Calculated properties

GaGe₂Sb (I4̄2d) was studied in r2SCAN+rVV10, where its elongation of the equilibrium shape equals 1, its flatness of the equilibrium shape equals 1.06, its share of the equilibrium shape on its main form of face equals 54 %, its mean surface energy of the equilibrium shape equals 0.841 J/m², its formation energy of a 5 nm particle equals 0.179 eV per atom and its sphericity of the equilibrium shape equals 0.95.

Ga₂Ag (P4/mmm) was studied in r2SCAN+rVV10, where its energy of formation equals 0.04 eV/atom.

GeSiSe3 (C2/m) was studied in r2SCAN+D4, where its bulk modulus equals 24 GPa.

Within r²SCAN, Pd₃EuB (Pm3̄m) is found to have a net moment of 0.00 μB/atom.

InBiTe (Pnma) was studied in r2SCAN+rVV10, where its energy of formation equals -0.30 eV/atom.

ZnCu₂Ho₂(310) surface (P4/mbm) was studied in r²SCAN, where its surface energy equals 1.24 J/m2.

Al₂Cu₃Ti (P3̄m1) was studied in r²SCAN, where its root-mean-square Fermi velocity equals 4.71 10⁵ m/s, its plasma frequency along a equals 4.29 eV, its plasma frequency along b equals 4.29 eV and its plasma frequency along c equals 6.17 eV.

Within PET-MAD, on structures that it relaxed and DFT didn't, the (111) surface of NiRhAs (P4/nmm) (remark: on (111), next to Ni and Rh) is found to have a barrier to splitting gaseous N2 by a learned potential, which relaxed the structures of 3.26 eV, a barrier to splitting adsorbed N2 by a learned potential, which relaxed the structures of 3.57 eV, a transition-state energy for splitting N2 by a learned potential, which relaxed the structures of 3.26 eV and an energy of N2's fragments side by side by a learned potential, which relaxed the structures of 2.85 eV.